Simulation summary

tetragonal yttrium manganese ruthenium carbide YMnRuC2 (space group I-4m2), Fe_Ru, 1 out of 5 | GGA-PBEsol (remark: doubtful) | total spin moment per cell 2.822 μB
AgNCO (space group P21/m), Sb substituting for O, 1 in 8 | optB88-vdW | total spin moment per cell 0.999 μB
brownmillerite Ca2Al2O5, C_Al (4-fold site), 1 out of 8 | WC | total spin moment per cell 1 μB | largest local magnetic moment (spin contribution) 0.193 μB
triclinic SiO2 (space group P1), Au_Si (site 2 of 4), 1 out of 8 | PBEsol+SOC | total spin moment per cell 0.960 μB | largest local magnetic moment (spin contribution) 0.453 μB | largest orbital moment magnitude on any atom 0.099 μB
tetragonal AgGaS2, Cd_Ga, 1 out of 8 | GGA-PBEsol (remark: doubtful: the moment doesn't fit the electron count, so bands are partly filled on this k-mesh) | total spin moment per cell 0.678 μB | largest local magnetic moment (spin contribution) 0.037 μB
rhombohedral manganese oxide MnO (space group R-3m), neutral V_Mn, biaxially strained by -3.6% in the (0001) plane, cell of 28 atoms | LDA | total spin moment per cell 3 μB | largest local magnetic moment (spin contribution) 4.548 μB
rhombohedral barium tantalum oxide Ba3Ta2O8 (space group R-3m), Zr_Ta, 1 out of 4 | r²SCAN | total spin moment per cell 1 μB | largest local magnetic moment (spin contribution) 0.225 μB
Na2Ca2C3O9 (space group Amm2), B substituting for C (site 1 of 2), 1 in 6 | GGA-PBEsol | total spin moment per cell 0.935 μB | largest local magnetic moment (spin contribution) 0.171 μB